## amorphous InGaZnO4, O atom (bonded to 1 In, 2 Ga and 1 Zn; 2.93 Å from the defect) at an O vacancy (charge 0; the missing O was bonded to 1 In, 1 Ga and 1 Zn; nearest metals Zn at 1.7 Å, Ga at 1.7 Å, In at 2.5 Å, Ga at 2.6 Å and In at 2.9 Å)
HSE06 on r2SCAN geometries results
remark: such values missed their lab check; a learned potential made the glass; includes a lasting rearrangement of the glass; the sign means little, as η is near 1
¹⁷O C_Q: -2.16 MHz